First-principles data

According to r2SCAN meta-GGA, calcium silver silicide (CaAgSi) (space group Imm2) has an elastic modulus c<sub>44</sub> of 38.8 GPa, an elastic modulus c<sub>55</sub> of 55.1 GPa and an elastic modulus c<sub>66</sub> of 33.2 GPa. According to r2SCAN meta-GGA, HfTi2As (space group Cmcm) has a Ti–As nearest-neighbor distance of 2.59 Å and a Hf–As nearest-neighbor distance of 2.78 Å.